Computed values

Bi$_3$Mg$_4$Rb (P4/mmm, No. 123)
functional: MN12-L
calculated E$_{gap}$: 0.78 eV